Simulation summary

## MoPd7Rh (space group #42)
HSE results
remark: doubtful: it includes the strain energy of another functional's geometry
mixing energy relative to MoPd8 and MoRh8 in the I4/mmm structure: 17.85 meV per atom